DFT results

Compound & Space group & Case & Functional & Substitution energy E$_{sub}$ [eV] \\
\hline
ScZr$_{4}$TiSi$_{4}$ & No. 83 & Ni substitutional on Si, 1/16 substitution & r²SCAN & 1.61 \\
Sc$_{4}$Ge$_{3}$ & No. 220 & Si substitutional on Ge, 1/12 substitution & LDA & 0.29 \\